Simulation summary

We ran HSE06-D3//r2SCAN+rVV10 on adsorbed CF3COOH on a bare monoclinic HfO2 (-111) surface (coverage 0.76 per nm², reacted: split into C2O2F3 (on Hf) and H (on O), 1 O-H bond opened) (remark: not checked against measurements; other products may be lower) and found that its reactive adsorption energy from the gas (negative if exothermic) is -2.99 eV.
When the band of the O-H stretch of OH bonded to C and Hf (one mode per cell) at the reacting site after the step O-HfCl3* + glycol → O-HfCl2(OCH2CH2OH)* + HCl (earlier: HfCl4 binds at O-H and loses Cl as HCl) on α-cristobalite SiO2(101) with 4.9 single silanols per nm² (1.6 nm² cell) is calculated with rev-vdW-DF2 (remark: not checked against measurements; the product may have lower forms), the infrared intensity (per cell, field normal to the surface) is 37 km/mol.
When the reaction of Ir(acac)2* with H* to form Ir(acac)* and Hacac* on the Ir(100) surface (Hacac: acetylacetone (enol), acac: acetylacetonate) is calculated with RPBE//rev-vdW-DF2 (remark: the saddle is only one stage's, and another may be higher; the barrier may be far too high, as the path may not begin at the reactant's lowest pose; DFT didn't follow the whole path; the saddle is mainly another motion than the bond's breaking), the activation barrier from the separately adsorbed reactants is 1.86 eV.
When the N–N complex (N(O)–N(O)) in m-zirconium dioxide (charge -1, spin 1/2, on the O site with 4 Zr at a mean 2.21 Å and the O site with 4 Zr at a mean 2.21 Å, about Ci symmetry, nucleus: Zr with 6 O at 2.07 to 2.27 Å and 1 N at 2.27 Å, 2.27 Å from the atom with the most spin, mean of 2 alike) is calculated with r2SCAN on HSE06 geometries (remark: this charge is never the stable one), the quadrupole coupling eQVzz/h of ⁹¹Zr is -20.0 MHz and the net spin on the atom (in its Voronoi cell) is 0.008 electrons.
We ran HSE on O on C's site next to a vacancy of C in C (space group Fd-3m) (net spin 1 μB at charge +1 and 2 μB at charge 0) (remark: may be a broken-symmetry spin state; such values missed their lab check) and found that its relaxation energy (charge +1, from the geometry of charge 0) is 0.11 eV, its Huang Rhys factor (charge +1, from the geometry of charge 0) is 1.3, its effective phonon energy (charge +1, along the +1/0 configuration coordinate) is 86 meV, its relaxation energy (charge 0, from the geometry of charge +1) is 0.10 eV, its Huang Rhys factor (charge 0, from the geometry of charge +1) is 1.2 and its effective phonon energy (charge 0, along the +1/0 configuration coordinate) is 82 meV.
We ran r2SCAN on HSE06 geometries on the H–Al complex (H(i)–Al(La)) in hexagonal lanthana (space group No. 164) (charge 0, spin 1/2, about C1 symmetry, nucleus: O with 4 La at 2.33 to 2.39 Å, 2.39 Å from the atom with the most spin) (remark: this charge is never the stable one; the cell is far too small for this state; in a test radical the isotropic part was over 25% off the all-electron value) and found that its isotropic ¹⁷O hyperfine coupling a is -4.17 MHz and its axial ¹⁷O hyperfine coupling b (A∥ = a + 2b) is -4.00 MHz.
We ran LAK on r2SCAN geometries on an O atom (bonded to 1 In and 2 Ga; 2.52 Å from the defect) at an O vacancy holding one H (charge -1; as H on metal; the missing O was bonded to 1 In and 3 Ga; nearest metals Ga at 1.4 Å, Ga at 2.0 Å, Ga at 2.3 Å, In at 3.1 Å and Ga at 3.3 Å) in a-In-Ga-O (cation ratio In:Ga = 1:2) (remark: such values missed their lab check; a learned potential made the glass; metals trap two of the electrons, and in HSE06 such forms are almost never as stable as charge +1) and found that its quadrupole coupling C_Q of ¹⁷O is 4.65 MHz.
We ran r2SCAN on HSE06 geometries on F on O's site next to N on O's site in rutile GeO2 (space group P42/mnm) (charge +1, spin 1/2, about C2v symmetry, nucleus: O with 3 Ge at 1.88 to 1.91 Å, 3.18 Å from the atom with the most spin, mean of 2 alike) and found that its quadrupole coupling eQVzz/h of ¹⁷O is 7.75 MHz and its net spin on the atom (in its Voronoi cell) is 0.003 electrons.
When vanadium incorporated on the Al sublattice in alpha-aluminum oxide (space group No. 167) (charge 0, spin 1, about C3 symmetry, nucleus: O with 3 Al at 1.84 to 1.97 Å and 1 V at 1.95 Å, 1.95 Å from the atom with the most spin, mean of 3 alike) is calculated with DD-PBE0 on HSE06 geometries, the isotropic ¹⁷O hyperfine coupling a is 3.24 MHz, the axial ¹⁷O hyperfine coupling b (A∥ = a + 2b) is -1.23 MHz, the quadrupole coupling eQVzz/h of ¹⁷O is 2.04 MHz and the net spin on the atom (in its Voronoi cell) is 0.030 electrons.
We ran rev-vdW-DF2 on the reaction SiH3CH3* → SiH2CH3* + H* on Si-terminated tetragonal MoSi2(112) precovered with 8.1 Cl per nm² (1.24 nm² cell) (remark: the layer has a lower arrangement that the search missed; the surface itself rearranges; the layer rearranges into a higher form than its reference, and a lower one may exist; may include a further rebuilding of the surface) and found that its Si-H distance in the transition state (breaking bond) is 2.06 Å, its magnitude of the transition state's imaginary frequency (rigid slab) is 477 cm-1, its net Bader charge on the adsorbate in the transition state is -0.21 e and its zero-point correction to the forward barrier is -0.06 eV.
When ruthenium interfacial diffusion at the coincidence-lattice interface of Rh(111) against Ta-terminated WC-type TaN(0001) (matched at 16:13 surface cells, rotated by 13.9°, TaN strained by 1.5% and 1.5%) is calculated with GGA-PBEsol (remark: the same calculation in r2SCAN missed its lab check; an idealized interface; not relaxed in its magnetic state), the activation energy in the easiest direction minus the bulk's is -1.12 eV and the activation energy in the easiest direction minus the bulk's, plus the segregation energy is -1.06 eV.
We ran r2SCAN+rVV10 on the band of the antisymmetric deformation of CH3 bonded to three Mo (2 modes per cell) at the reacting site after the step AlMe3 → AlMe2* + Me* on uncovered (110) face of molybdenum (1.1 nm² cell) (remark: not checked against measurements; the product may have lower forms) and found that its infrared intensity (per cell, field normal to the surface) is 1.5 km/mol.
We ran r2SCAN+rVV10 on rescaled r2SCAN geometries on an interstitial S atom (S(i)) in Ru2Al3 (space group No. 139) (under 1 bar each of H2S and H2, if no compound forms) (remark: not checked against measurements) and found that its log10 of the solubility in S atoms per host atom (100 °C) is -34.5, its log10 of the solubility in S atoms per host atom (400 °C) is -20.6 and its log10 of the solubility in S atoms per host atom (800 °C) is -14.1.
When an O atom (bonded to 3 Ti at 2.06 to 2.54 Å and 2 Hf at 2.17 to 2.27 Å; 2.6 Å from the defect's centre; 1.5 Å outside the electrode's outer plane that the polarization points away from) at interstitial H (1.8 Å into the orthorhombic Hf0.5Zr0.5O2 from the electrode's outer plane that the polarization points away from) in a stack of TiN(111)/o-Hf0.5Zr0.5O2/TiN(111) capacitor is calculated with PBEsol ΔSCF on r2SCAN geometries (remark: atoms' shifts narrowly missed their lab check; one small model of the interface; the stack's own moments are left out; the oxide's binding energies are probably too high), the core-level O 1s binding energy (from the Fermi level, calibrated to one measured line) is 531.28 eV.
We ran HSE06 on r2SCAN geometries on an O atom (bonded to 3 Ga; 3.81 Å from the defect) at an O vacancy (charge +2; the missing O was bonded to 3 Ga; nearest metals Ga at 1.6 Å, Ga at 2.0 Å, Ga at 2.1 Å, Ga at 3.6 Å and Ga at 3.6 Å) in amorphous Ga2O3 (remark: such values missed their lab check; a learned potential made the glass; includes a lasting rearrangement of the glass) and found that its quadrupole coupling C_Q of ¹⁷O is 6.82 MHz.
When H transfer from adsorbed CH3C(CH2)N to the Ni/Si-terminated NiSi(010) surface (unit cell with b < a < c) to give CH3C(CH)N* and H* is calculated with optB88-vdW//rev-vdW-DF2 (remark: the same calculation in rev-vdW-DF2 missed its lab check), the activation barrier from the adsorbed reactant is 1.23 eV.